DFT results

Crystal	Symmetry	Method	Result
TiTaC	P21/m	hybrid DFT (HSE06)	theoretical E_gap 0.00 eV
CoCa3C4	C2/m	DFT (r2SCAN)	cell volume per atom 15.3 Å3/atom
ordered W0.5Mo0.5Rh	P4/mmm	DFT (r2SCAN)	cell volume per atom 14.6 Å3/atom
HgAgCuSiTe4	I-4	HSE12	conduction-band effective mass 0.10 m_e